Calculations on an In atom (neighbours O at 2.09, 2.12, 2.16, 2.19 and 2.29 Å; nearest metal Ga at 3.05 Å; 5.21 Å from the defect) at an O vacancy holding one H (charge 0; as H on metal; the missing O was bonded to 3 Ga; nearest metals Ga at 1.8 Å, Ga at 2.0 Å, Ga at 2.7 Å, Ga at 3.1 Å and Ga at 3.4 Å) in amorphous In-Ga-O with In:Ga = 1:5 with HSE06 on r²SCAN geometries (remark: not checked against measurements; a learned potential made the glass; this method's Ga and In couplings were 30 to 70% too small in two measured radicals; the isotropic part lacks core polarization; this form is never the stable one in HSE06) yield an isotropic ¹¹⁵In hyperfine coupling of 63.9 MHz, a principal ¹¹⁵In hyperfine value (smallest in size) of 62.8 MHz, a principal ¹¹⁵In hyperfine value (middle in size) of 63.4 MHz and a principal ¹¹⁵In hyperfine value (largest in size) of 65.5 MHz.
Calculations on tricarbonyl(trimethylenemethane)ruthenium adsorbed on a full inhibitor layer of pivalic acid (bound by tBuCOOH + OH* → C5H9O2* + H2O; 0.7 per nm²) on methylated a-SiO₂ representing SiOCH, with surface densities of 2.8 nm⁻² for Si-CH₃ and 1.4 nm⁻² for OH (1.45 nm² cell) with HSE06-D3(BJ)//r²SCAN+rVV10 (remark: not checked against measurements; one patch of a glass that a learned potential made; the slab may have a lower form) yield a molecular adsorption energy (negative if bound) of -0.63 eV.
With rev-vdW-DF2, we obtain for the dissociation of adsorbed AlH(CH₃)₂F into adsorbed Al(CH₃)₂F and H on the F-covered, Al-terminated RuAl(100) surface (13.0 F nm⁻²) (1.07 nm² cell) (remark: this method puts whole depositions too far uphill; the surface itself rearranges; the layer rearranges into a higher form than its reference, and a lower one may exist; an adsorbed state may be short-lived) a reaction energy (each species adsorbed separately) of 0.32 eV.
Calculations on a Si dangling bond (backed by three Si, a centre of the Pb family) near the interface of Si2N2O on Si(001) (0.8 Å into the Si from interface 1, total charge 0, reaction: Si-H + HF → Si-F + H2) with r²SCAN + harmonic transition-state theory (remark: one path at one site in one model; an end point may not be fully relaxed; only H's modes are counted, with one too many at the saddle; no tunnelling; not checked against measurements) yield a kinetic isotope effect on the forward rate, hydrogen over deuterium (at 125 °C) of 1.7, a kinetic isotope effect on the forward rate, hydrogen over deuterium (at 400 °C) of 1.2, a kinetic isotope effect on the reverse rate, hydrogen over deuterium (at 125 °C) of 1.1 and a kinetic isotope effect on the reverse rate, hydrogen over deuterium (at 400 °C) of 1.0.
Calculations on layered hexagonal GaN co-doped with 25 cat% Mg and 12.5 cat% Ta, held flat (stress-free, one quasi-random Ga30Mg12Ta6N48 cell) with HSE06 on r²SCAN+rVV10 geometries (remark: this method missed its lab check) yield a calculated band gap (counting any defect levels) of 2.34 eV.
With RPBE//rev-vdW-DF2, we obtain for ring-C6 adsorbed on Al/Sc-terminated Al3Sc(111) (ring-C6: a ring of bare carbon atoms) (remark: the same calculation in rev-vdW-DF2 missed its lab check) a formation energy (against CH4(g) and H2(g)) of 11.33 eV.
With scalar-relativistic MP2, we obtain for a pair of neutral B and Hg atoms in vacuum (lowest electronic state found, head-on collision, by centre-of-mass energy) (remark: not checked against measurements) a distance of closest approach (at 1000 eV) of 0.4314 Å and a distance of closest approach (at 3000 eV) of 0.2817 Å.
Calculations on initially bare Cu(111), after adsorbing 18.2 S per nm² (0.66 nm² cell) with rev-vdW-DF2//r²SCAN+rVV10 (remark: a rebuilt layer, which a real surface needn't reach; r2SCAN+rVV10 missed its lab check on level shifts) yield a work function of 5.69 eV and a change in work function from the unmodified surface of 0.63 eV.
With HSE06 on r²SCAN+rVV10 geometries, we obtain for free-standing ZrO₂(111) (cubic P4̄3m parent phase, thickness of 4 cation layers) (bare, held to its symmetry) (remark: not checked against measurements) an energy of the crystal that it was cut from relative to the bulk monoclinic (P21/c) phase of 124.0 meV per cation.
Calculations on the point defect Tiᵢ in Si (charge +2, spin 1, about C3v symmetry, nucleus: Si with 4 Si at 2.36 to 2.47 Å and 1 Ti at 2.74 Å, 2.74 Å from the atom with the most spin, mean of 3 alike) with PBEsol on HSE06 geometries yield a net spin on the atom (in its Voronoi cell) of 0.067 electrons.
With DFT (r2SCAN), we obtain for a-SiOₓ, x = 1.5, with a single Sn interstitial (Fermi level at mid-gap) (remark: not checked against measurements; the glass is a bond-switching model; no lower charge was tried) a most stable charge state of 0.00 e.
With ωB97X-D3(BJ), we obtain for gaseous SiMe2(OMe)2⁺ (doublet, cation of: dimethoxydimethylsilane) a shortest Si-C distance (center to ligand) of 1.837 Å, a longest Si-C distance (center to ligand) of 2.152 Å, a Si-O distance (center to ligand) of 1.589 Å, a C-Si-C angle of 101 degrees, a smallest C-Si-O angle of 99 degrees and a largest C-Si-O angle of 121 degrees.
With r²SCAN ΔSCF on r²SCAN+rVV10 geometries, we obtain for a Sn atom (in C6H18N3Sn; bonded to 3 N, and to Ru of the surface) of reacted Sn(NMe2)4 (split into C6H18N3Sn (on Ru) and C2H7N (with H from the slab, with no bond to the surface)) on Ru(0001) with 1 ML of H in fcc sites (coverage 0.99 per nm²) (remark: its lab check passed, but had no case like this; its calibration, in a metal, may not carry over; other products may be lower) a core-level Sn 3d5/2 binding energy (from the Fermi level, calibrated to one measured line) of 485.25 eV.
Calculations on Ru migration by the vacancy mechanism in Rh (Fm-3m) (path: the lowest for long-range travel, on Rh's site, paired with a vacancy of Rh) with DFT (PBEsol) (remark: a rival form or path lies close; this method missed its lab check) yield a migration volume (positive if pressure raises the barrier) of 2.8 Å³, a slope of the migration barrier with tensile biaxial strain in the (111) plane (minimum over orientations) of -90 meV/%, a slope of the migration barrier with tensile biaxial strain in the (111) plane (maximum over orientations) of -65 meV/%, a slope of the migration barrier with tensile strain under uniaxial stress along [100] (minimum over orientations) of -125 meV/% and a slope of the migration barrier with tensile strain under uniaxial stress along [100] (maximum over orientations) of 32 meV/%.
With DFT (r2SCAN), we obtain for the point defect B_Ga in GaN (charge 0, C3v symmetry, local vibrational mode: the 3rd highest of 4, 2-fold degenerate, in a phonon gap) a share of the mode's kinetic energy (on the defect's B) of 0.23, a share of the mode's kinetic energy (on an N 1.66 Å from the defect's B, the higher in share of 2 such) of 0.17, a share of the mode's kinetic energy (on an N 1.66 Å from the defect's B, the lower in share of 2 such) of 0.16, a share of the mode's kinetic energy (on an N 1.67 Å from the defect's B) of 0.14 and a share of the mode's kinetic energy (on an N 1.68 Å from the defect's B) of 0.11.
Calculations on 1T-HfSe₂ monolayer, free-standing, with one top-side Se point vacancy and one Li atom with r²SCAN+rVV10 (remark: not checked against measurements; may not be converged; a trap on the path costs more to leave) yield a barrier to pass through the sheet from where it lands (from above) of 1.49 eV and a barrier to pass through the sheet from where it lands (from below) of 1.76 eV.
Calculations on the aqueous cleavage of the Ge-H bond of Ge(GeH3)3-H (a cluster model of germanium) by HF (3 further explicit waters, etchant at 1 mol/L, direct path with no adduct) with ωB97M-V/C-PCM//B3LYP-D4 (remark: this method missed its lab check; ωB97M-V's barriers for Ge and SiGe are far above those from measured etch rates) yield a Gibbs energy barrier at 25 °C (largest rise from the reactants or any minimum reached first) of 172.9 kJ/mol and a log10 of the Eyring rate per bond in s⁻¹ (25 °C, 1 mol/L of etchant) of -17.5.
Calculations on (CH₃)₃CNH₂* → CH₃C(CH₂)(CH₃)NH₂* + H* on Ir(111) with harmonic transition-state theory on r²SCAN+rVV10//rev-vdW-DF2 (remark: the same calculation in rev-vdW-DF2 missed its lab check on barriers) yield a log10 of the forward rate constant in s⁻¹ (200 °C) of 7.8, a log10 of the forward rate constant in s⁻¹ (300 °C) of 8.6, a log10 of the forward rate constant in s⁻¹ (400 °C) of 9.2, a log10 of the backward rate constant in s⁻¹ (300 °C, per site at unit coverages) of 5.1 and a log10 of the reaction probability per collision from the gas (300 °C) of 0.0.
With PBE0-D3(BJ)//ωB97X-D3(BJ), we obtain for the process Ru(OAc)₃(g) + e⁻ → Ru(OAc)₂(g) + OAc⁺(g, rearranged) + 2e⁻ (remark: not checked against measurements) a thermochemical threshold energy at 0 K of 11.02 eV.
Calculations on the aqueous conversion of [Hf(C2H3O2)(OH)4(H2O)]⁻ (octahedral, singlet, ligand bound by 1 carboxyl O) to [Hf(C2H3O2)(OH)4]⁻ (octahedral, singlet, ligand bound by 2 carboxyl O) (balanced by liquid water; ligand, in any protonation state: acetate) with ωB97M-V/SMD//B3LYP-D4 with 12 explicit outer waters and a learned potential's vibrations (remark: not checked against measurements; unsure by about 10 kJ/mol) yield a standard Gibbs energy change at 25 °C of 17.0 kJ/mol.
Calculations on the third transition state in the aqueous cleavage of the Ge-O bond of Ge(OH)2F-OSiH3 (a cluster model of SiGe's oxide) by HF2⁻ (3 further explicit waters, etchant at 1 mol/L, associative path; at this point: H transfer) with ωB97M-V/SMD//B3LYP-D4 yield a Ge-O Wiberg bond order (bond to the leaving group) of 0.43, an intrinsic atomic orbital charge on the central Ge of 1.79 e and an intrinsic atomic orbital charge on the leaving O of -0.89 e.
Calculations on a pair of neutral Ne and Tc atoms in vacuum (lowest electronic state found, spin-unrestricted) with scalar-relativistic r²SCAN yield a net number of unpaired spins (1.1 Å apart) of 1, a net number of unpaired spins (1.2 Å apart) of 3, a net number of unpaired spins (1.3 Å apart) of 3, a net number of unpaired spins (1.4 Å apart) of 3, a net number of unpaired spins (1.5 Å apart) of 3 and a net number of unpaired spins (1.6 Å apart) of 3.
Calculations on gaseous Al(EtCp)Me (name: (ethylcyclopentadienyl)(methyl)aluminium) with ωB97M-V//ωB97X-D3(BJ) yield a Al 3s share of the extra electron's orbital in the rearranged anion of 44 %, a Al 3p share of the extra electron's orbital in the rearranged anion of 29 %, a C 2p share of the extra electron's orbital in the rearranged anion of 16 %, a share of the extra electron's orbital in the rearranged anion that lies outside the free atoms' occupied shells of 5 % and a root-mean-square radius of the extra electron's orbital in the rearranged anion of 2.1 Å.
Calculations on F_O in amorphous In-Ga-Zn-O (In:Ga:Zn = 1:3:6) (charge -1, as a fluoride ion, with two electrons trapped near it, with F bonded to Zn at 2.00 Å, Zn at 2.15 Å, Zn at 2.32 Å) with DFT (r2SCAN) (remark: a learned potential made the glass; the ion has left its site, so it's more like an interstitial near a neutral vacancy) yield a highest harmonic wavenumber of the defect's atoms, with the host held of 332 cm-1 and a Bader charge of that F of -0.81 e.
Calculations on N on O's site in theta-Al2O3 (C2/m) (charge +2, spin 1/2, on the O site with 3 Al at a mean 1.83 Å, about C1 symmetry, nucleus: Al with 5 O at 1.85 to 2.01 Å and 1 N at 2.08 Å, 2.08 Å from the atom with the most spin) with DD-PBE0 on HSE06 geometries yield a quadrupole coupling eQVzz/h of ²⁷Al of -2.75 MHz and a net spin on the atom (in its Voronoi cell) of -0.001 electrons.
Calculations on the point defect Cᵢ in CuAl₂ (I4/mcm, No. 140) with RPBE (remark: not checked against measurements) yield a formation energy relative to that of C's most stable site (extreme Cu-rich limit, where a native defect costs no energy) of 0.00 eV, a formation energy relative to that of C's most stable site (extreme Al-rich limit, where a native defect costs no energy) of 0.00 eV and a formation energy relative to that of C's most stable site (chemical potentials midway between their two extremes) of 0.00 eV.
With r²SCAN with a full core hole, we obtain for an O atom (of a hydroxyl; neighbours Ga at 1.87 Å (which has 4 O), In at 2.21 Å (6 O); H at 0.991 Å; 0.99 Å from the defect) at interstitial H (charge +1; as a hydroxyl; nearest metals Ga at 2.4 Å, Ga at 2.5 Å, In at 2.5 Å, In at 2.6 Å and Zn at 3.3 Å) in InGaZnO₄ in the amorphous state (1 eV broadening, energy scale calibrated to ZnO's measured peak) (remark: such values missed their lab check; a learned potential made the glass) an onset of the O K-edge absorption (where the cross-section reaches 0.25 Mb) of 533.56 eV, a centroid of the O K-edge absorption (over 528 to 548 eV) of 539.50 eV, a peak energy of the O K-edge absorption (1st of 2 peaks) of 536.6 eV and a peak energy of the O K-edge absorption (2nd of 2 peaks) of 539.1 eV.
With HSE06 ΔSCF on r²SCAN+rVV10 geometries, we obtain for a C atom (bonded to 2 C and S) of intact adsorbed PhSH on amorphous HfO₂ surface at a coverage of 6.7 OH per nm² (coverage 0.84 per nm²) (remark: not checked against measurements; one small patch, and a learned potential made the glass) a core-level C 1s binding-energy shift (relative to C bonded to 2 C and S in gaseous PhSH) of -0.62 eV.
With PBE0-D3(BJ), we obtain for gaseous Zr(tBu)4 a Zr-C distance (centre to ligand) of 2.256 Å, an intrinsic atomic orbital charge on the central Zr of 1.39 e and a Bader charge on the central Zr of 2.12 e.
With optB88-vdW//rev-vdW-DF2, we obtain for atomic H adlayer on Co/Si-terminated CoSi(100) (1.17 nm² cell) (remark: not checked against measurements; lies above a mixture of thinner and denser layers in rev-vdW-DF2) a mean formation energy per adsorbate (2.6 per nm², against H2(g)) of -0.19 eV and a mean formation energy per adsorbate (5.1 per nm², against H2(g)) of -0.19 eV.
With DFT (PBEsol), we obtain for randomly distributed substitutional O on N sites in HfN (Fm3̄m, No. 225) (2.9 per 100 lattice sites, or 6% of the N sites) a root-mean-square displacement of the atoms from their lattice sites of 0.03 Å and a largest principal strain against the perfect crystal at equal volume (in any cell, uncertain by up to 2 points) of 0.3 %.
Calculations on the gas-phase release of a singly charged fluorine cation from WOF⁺ to form WO with ωB97M-V//ωB97X-D3(BJ) (remark: not checked against measurements; a ground state's spin is unsure) yield a dissociation energy at 0 K of 14.41 eV.